| Crystal | Space group | Method | Calculated VBM–CBM gap [eV] |
|---|---|---|---|
| TaAu₂ | I4/mmm, tetragonal | r²SCAN | 0.00 |